We ran r²SCAN + SOC on TiMnRuSb (F-43m) and found that its SO split-off energy is 0.033 eV, its magnitude of the valence-band spin splitting is 0.00 meV and its energy separation of the spin-split conduction bands is 0.00 meV.
We ran r²SCAN+U on KNp6O18 (P1) and found that its ΔHf is -2.88 eV per atom.
We ran r²SCAN on Ni5S4 (I-42m) and found that its average net Bader charge per Ni atom is 0.50 e and its average net Bader charge per S atom is -0.63 e.
We ran r²SCAN on LaPtAuSn2 (P21/m) and found that its PDOS(EF) of lanthanum 5d orbitals per eV per atom of La is 0.52, its PDOS(EF) of lanthanum 4f orbitals per eV per atom of La is 0.11, its PDOS(EF) of platinum 5d orbitals per eV per atom of Pt is 0.16, its PDOS(EF) of gold 5d orbitals per eV per atom of Au is 0.077, its PDOS(EF) of tin 5s orbitals per eV per atom of Sn is 0.039 and its PDOS(EF) of tin 5p orbitals per eV per atom of Sn is 0.30.
When C10H11ClO3 (Cc) is calculated with r²SCAN+rVV10 shifted to the HSE06 gap, the direct absorption onset at α = 1 μm⁻¹ is 5.09 eV, the calculated absorption onset energy minus bandgap is 0.03 eV, the direct absorption onset at α = 10 μm⁻¹ is 5.09 eV, the α at 589 nm (direct transitions only) is 0.00 per μm and the η_max of an ideal 0.5 μm thick solar cell (direct transitions only) is 0.0 %.
When SrCa2LaSe4 (P2/m) is calculated with r²SCAN+rVV10, the average net Bader charge per Sr atom is 1.45 e, the average net Bader charge per Ca atom is 1.47 e, the average net Bader charge per La atom is 1.66 e and the average net Bader charge per Se atom is -1.51 e.
We ran r²SCAN+U+rVV10 on RbNaFe2Br8 (C2/m) and found that its shortest Fe–Br bond length is 2.34 angstrom, its shortest Na–Br bond length is 2.89 angstrom and its shortest Rb–Br bond length is 3.44 angstrom.
When ZnGaAlTe2Se2 (P1) is calculated with r²SCAN+rVV10, the ratio of bulk to shear moduli (K/G) is 1.67, the longitudinal speed of sound is 3.83 km s⁻¹, the shear-wave speed cs is 2.21 km s⁻¹, the mean sound speed is 2.45 km s⁻¹, the θD is 243 K and the lower limit of lattice thermal conductivity is 0.51 W m⁻¹ K⁻¹.
When Li6Np2O7 (P-1) is calculated with r²SCAN, the effective mass of electrons is 15.00 mₑ.
We ran r²SCAN+U on LaNiPuO6 (P-31c) and found that its ΔHf is -2.50 eV per atom.
When Y3PdCu3 (Imm2) is calculated with r²SCAN, the unscreened intraband plasma energy is 3.84 eV, the lowest of the three principal unscreened plasma energies is 3.57 eV, the lowest plasmon frequency is 6.09 eV, the negative of the ratio of the real to the imaginary part of the permittivity at 633 nm is 1.0, the solar absorptance of an opaque sample is 36 % and the T_lum (film thickness 10 nm) is 43 %.
When ScMnCo4 (F-43m) is calculated with r²SCAN, the ε′(633 nm) is -8.4 and the ε″(633 nm) is 21.
When C3H7N4Cl (C2/c) is calculated with r²SCAN+rVV10, the average net Bader charge per C atom is 0.60 e, the average net Bader charge per H atom is 0.34 e, the average net Bader charge per N atom is -0.85 e and the average net Bader charge per Cl atom is -0.77 e.
We ran r²SCAN on Fe4CuAl5 (P4/mmm) and found that its average net Bader charge per Fe atom is -1.70 e, its average net Bader charge per Cu atom is -1.25 e and its average net Bader charge per Al atom is 1.61 e.
We ran r²SCAN+rVV10 on NaAgTiCl6 (P312) and found that its electron DOS mass mde is 12 mₑ, its conduction band effective density of states Nc at room temperature is 1.1e+21 per cm³, its energy difference between the first and second conduction bands is 0.05 eV, its hole eff. mass is 3.5 mₑ, its mh* (DOS) is 5.8 mₑ and its effective density of states at the valence band edge at room temperature is 3.5e+20 per cm³.
We ran r²SCAN on HgBeS2 (P-4m2) and found that its effective mass of electrons is 0.21 mₑ.
When HgMo6S8 (R-3) is calculated with r²SCAN, the resistivity–mean free path product along the worst axis is 35.1 ×10⁻¹⁶ Ω m².
We ran r²SCAN on Fe2Pt3Au (P4/mmm) and found that its ε2^inter(3 eV) is 14 and its ε2^inter(5 eV) is 6.1.
When Ca3Ag2Zn4 (C2/m) is calculated with r²SCAN, the D(EF) is 0.52 per eV per atom.
We ran r²SCAN+rVV10 on IrAsCl2 (P3m1) and found that its effective mass of holes in the a–b plane is 1.8 mₑ and its c-axis hole mass mh,c is 2.5 mₑ.
When Rb2CaZnF6 (Fm-3m) is calculated with r²SCAN, the principal component of the electric field gradient at the rubidium site is 0.00 ×10²¹ V/m², the principal component of the electric field gradient at the calcium site is 0.00 ×10²¹ V/m², the principal component of the electric field gradient at the zinc site is 0.00 ×10²¹ V/m², the principal component of the electric field gradient at the fluorine site is 5.12 ×10²¹ V/m² and the asymmetry parameter of the electric field gradient at F is 0.00.
We ran r²SCAN shifted to the HSE06 gap on Na5AlO4 (Pbca) and found that its long-wavelength refractive index is 1.57, its electronic dielectric constant is 2.46, its n at 589 nm is 1.60, its optical anisotropy Δn in the long-wavelength limit is 0.014, its birefringence Δn at 589 nm is 0.015 and its reciprocal dispersive power is 31.
We ran r²SCAN+U on TlAg2CoF8 (P2/m) and found that its Tl 6s orbital occupancy per atom is 0.7, its mean energy of the filled thallium 6s states measured from the valence band edge is -6.65 eV, its Tl 6p orbital occupancy per atom is 0.5, its mean energy of the filled thallium 6p states measured from the valence band edge is -4.71 eV, its Ag 4d orbital occupancy per atom is 9.9 and its mean energy of the filled silver 4d states measured from the valence band edge is -0.81 eV.
We ran r²SCAN on Nd2B5 (C2/c) and found that its Bader volume averaged over Nd sites is 21.4 Å³ and its Bader volume averaged over B sites is 10.6 Å³.
We ran HSE06 on RbHg2MnBr8 (P-1) and found that its magnitude of the largest Mn magnetic moment within atomic spheres is 3.93 Bohr magnetons.
We ran r²SCAN on BaRuRhP2 (I-4m2) and found that its principal component of the electric field gradient at the barium site is -10.2 ×10²¹ V/m², its asymmetry parameter of the electric field gradient at Ba is 0.00, its magnitude of the Ba quadrupole coupling constant is 58.1 MHz, its highest Ba NQR frequency is 29.1 MHz, its principal component of the electric field gradient at the ruthenium site is 1.41 ×10²¹ V/m² and its asymmetry parameter of the electric field gradient at Ru is 0.00.
We ran r²SCAN on LaYIn (I4mm) and found that its ΔHf is -0.42 eV per atom.
We ran r²SCAN+rVV10 on C8H18Cl4N2O4Pt (P21/c) and found that its C 2p orbital occupancy per atom is 2.6, its mean energy of the filled carbon 2p states measured from the valence band edge is -6.08 eV, its O 2p orbital occupancy per atom is 4.6, its mean energy of the filled oxygen 2p states measured from the valence band edge is -4.77 eV, its Cl 3p orbital occupancy per atom is 5.5 and its mean energy of the filled chlorine 3p states measured from the valence band edge is -2.73 eV.
We ran r²SCAN on La2BC2 (I4/mmm) and found that its mean imaginary part of the interband dielectric function from 800 to 2500 nm is 7.9.
We ran r²SCAN+rVV10 on PbC12N4H10Cl2 (P-1) and found that its principal component of the electric field gradient at the lead site is -1.33 ×10²¹ V/m², its asymmetry parameter of the electric field gradient at Pb is 0.97, its principal component of the electric field gradient at the chlorine site is -3.98 ×10²¹ V/m², its asymmetry parameter of the electric field gradient at Cl is 0.24, its magnitude of the Cl quadrupole coupling constant is 7.86 MHz and its highest Cl NQR frequency is 3.97 MHz.
When SrScPt2Ga (I-4m2) is calculated with r²SCAN, the abs. cross section per particle volume (small sphere in water, 400–700 nm) is 19 μm²/μm³ and the abs. cross section per particle volume (small sphere in water, 700–1350 nm) is 8.7 μm²/μm³.
We ran r²SCAN on Sc2Co2Sn (Cmmm) and found that its elastic constant C11 is 124 GPa, its elastic constant C12 is 80.4 GPa, its elastic constant C13 is 80.6 GPa, its elastic constant C22 is 187 GPa, its elastic constant C23 is 59.0 GPa and its elastic constant C33 is 130 GPa.